FeGa2S5 (Pmn21) was studied in HSE06+D3, where its formation energy equals -0.68 eV per atom.

triclinic Mn₅Sc₂ (P1) was studied in r²SCAN, where its formation energy equals -0.11 eV per atom.

Within HSE06+D3, monoclinic Ag₂CoS₃Zn (Cc) is found to have a formation energy of -0.44 eV per atom.

Within r²SCAN, monoclinic As₄BaGa₂La₂ (Pc) is found to have a formation energy of -1.24 eV per atom.

Within r²SCAN, LiAlH4 (Pbcn) is found to have a formation energy of -0.22 eV per atom. In experiments on LiAlH4 (P21/c), the formation enthalpy is -116.3 kJ/mol (298.15 K).

NaCl-type OSc was studied in r²SCAN, where its formation energy equals -3.12 eV per atom.

hexagonal P₅ScTi₄ (P6₃/mmc) was studied in r2SCAN+rVV10, where its formation energy equals -1.39 eV per atom.

Within r2SCAN+U, rhombohedral Al₂CoO₆Ti (R3) is found to have a formation energy of -2.91 eV per atom.